- NiAs-type NiTe (No. 194): r2SCAN+rVV10 max. eigenvalue of the ω_p tensor 6.14 eV, plasma frequency anisotropy (ω_p,max − ω_p,min) 0.98 eV
- orthorhombic Y3Rh2Si3 (No. 63): r2SCAN+rVV10 max. eigenvalue of the ω_p tensor 2.82 eV, intermediate-to-minimum plasma frequency ratio 1.1
- trigonal Ti2C (No. 166): r2SCAN+rVV10 max. eigenvalue of the ω_p tensor 4.06 eV, plasma frequency anisotropy (ω_p,max − ω_p,min) 1.04 eV
- trigonal NbPb4Se2 (No. 156): r2SCAN+rVV10 max. eigenvalue of the ω_p tensor 6.33 eV, plasma frequency anisotropy (ω_p,max − ω_p,min) 5.15 eV
- KAg5Se (P4/nmm): r2SCAN+rVV10 max. eigenvalue of the ω_p tensor 4.52 eV, plasma frequency anisotropy (ω_p,max − ω_p,min) 3.81 eV
- hexagonal La2Ge2I (No. 194): r2SCAN+rVV10 max. eigenvalue of the ω_p tensor 3.72 eV, intermediate-to-minimum plasma frequency ratio 2.0
- KHf2S4 (P2/m): r2SCAN+rVV10 max. eigenvalue of the ω_p tensor 3.75 eV, plasma frequency anisotropy (ω_p,max − ω_p,min) 3.14 eV
- tetragonal RbIn4 (No. 139): r2SCAN+rVV10 max. eigenvalue of the ω_p tensor 5.21 eV, plasma frequency anisotropy (ω_p,max − ω_p,min) 2.53 eV
- tetragonal KCu6S2 (No. 139): r2SCAN+rVV10 max. eigenvalue of the ω_p tensor 3.74 eV, plasma frequency anisotropy (ω_p,max − ω_p,min) 2.85 eV
- orthorhombic Hf3ReRu2Si3 (No. 38): r2SCAN+rVV10 max. eigenvalue of the ω_p tensor 5.17 eV, plasma frequency anisotropy (ω_p,max − ω_p,min) 3.43 eV
- tetragonal Ni8Bi8SI (No. 75): r2SCAN+rVV10 max. eigenvalue of the ω_p tensor 3.62 eV, plasma frequency anisotropy (ω_p,max − ω_p,min) 2.02 eV
- hexagonal La2Os2I (No. 194): r2SCAN+rVV10 max. eigenvalue of the ω_p tensor 2.50 eV, plasma frequency anisotropy (ω_p,max − ω_p,min) 1.15 eV
- monoclinic Sr2Pd2In (No. 15): r2SCAN+rVV10 max. eigenvalue of the ω_p tensor 3.16 eV, plasma frequency anisotropy (ω_p,max − ω_p,min) 1.11 eV
- ScMo2Zn5C2 (R-3m): r2SCAN+rVV10 max. eigenvalue of the ω_p tensor 5.91 eV, plasma frequency anisotropy (ω_p,max − ω_p,min) 2.56 eV
- Pd5AgSe (P4/mmm): r2SCAN+rVV10 max. eigenvalue of the ω_p tensor 5.41 eV, plasma frequency anisotropy (ω_p,max − ω_p,min) 1.16 eV
- rhombohedral PdGaO2 (No. 166): r2SCAN+rVV10 max. eigenvalue of the ω_p tensor 4.72 eV, plasma frequency anisotropy (ω_p,max − ω_p,min) 3.63 eV
- hexagonal Lu2IrSi3 (No. 191): r2SCAN+rVV10 max. eigenvalue of the ω_p tensor 4.77 eV, plasma frequency anisotropy (ω_p,max − ω_p,min) 1.62 eV
- orthorhombic SrNi2Si (No. 59): r2SCAN+rVV10 max. eigenvalue of the ω_p tensor 4.90 eV, plasma frequency anisotropy (ω_p,max − ω_p,min) 3.80 eV
- hexagonal Fe3GaTe2 (No. 194): r2SCAN+rVV10 max. eigenvalue of the ω_p tensor 3.56 eV, majority-spin plasma frequency squared minus minority-spin plasma frequency squared 6.3 eV²
- La3Ge3Br2 (C2/m): r2SCAN+rVV10 max. eigenvalue of the ω_p tensor 2.77 eV, intermediate-to-minimum plasma frequency ratio 1.8
- PdTe2 (P-3m1): r2SCAN+rVV10 max. eigenvalue of the ω_p tensor 5.71 eV, in-plane averaged ω_p 5.71 eV
- rhombohedral Li3Al2 (No. 166): r2SCAN+rVV10 max. eigenvalue of the ω_p tensor 5.46 eV, plasma frequency anisotropy (ω_p,max − ω_p,min) 0.31 eV
- tetragonal Sc2BC2 (No. 139): r2SCAN+rVV10 max. eigenvalue of the ω_p tensor 5.38 eV, plasma frequency anisotropy (ω_p,max − ω_p,min) 2.42 eV
- trigonal SbTe2 (No. 164): r2SCAN+rVV10 max. eigenvalue of the ω_p tensor 5.12 eV, in-plane averaged ω_p 4.99 eV